Computed values

Crystal & Symmetry & Theory & Largest principal refractive index & Average Born effective charge of Sb [e] \\
\hline
RbTlSb2Te4 & R-3m & derived from perturbation theory for the dielectric response (r2SCAN) & 4.56 & 6.14 \\